Simulation summary

| Formula | Space group | Theory | Equilibrium volume V_0 within the random phase approximation (RPA) [Å3/atom] |
|---|---|---|---|
| Cs₂TeI₅Br | No. 107 | the RPA on the volume (on PBEsol's orbitals) | 43.01 |
| Cu3ScS3 | R-3 | the RPA on the volume (on PBEsol's orbitals) | 16.29 |
| Cs2IBr5 | R-3m | the RPA on the volume (on PBEsol's orbitals) | 37.31 |
| Na2Mg3Cl8 | R-3m | the RPA on the volume (on PBEsol's orbitals) | 23.06 |
| BiBa₂I | No. 166 | the RPA on the volume (on PBEsol's orbitals) | 45.72 |